Computed values

Ba$_{2}$CaZn$_{3}$O$_{3}$S$_{3}$ (R3), biaxially strained by -4.5% in the (0001) plane, cell otherwise fixed by MS1 → energy relative to the unstrained cell 43.05 meV/atom, mean in-plane stress, positive in tension -8.648 GPa
Pd3Zn (Pm-3m), -0.75% biaxial strain in the (001) plane by PET-OMAD-S (machine-learned potential) → energy relative to the unstrained cell 0.371 meV/atom, mean in-plane stress, positive in tension -0.505 GPa
NaAg3ZrSe4 (P-43m), +2% biaxial strain in the (111) plane by PBEsol → energy relative to the unstrained cell 2.235 meV/atom, mean in-plane stress, positive in tension 0.694 GPa
Bi$_{2}$O$_{2}$Se (bismuth oxyselenide) (I4/mmm), under uniaxial strain of +1.5% in the [001] direction by PBEsol → energy relative to the unstrained cell 1.201 meV/atom, uniaxial stress, positive in tension 1.577 GPa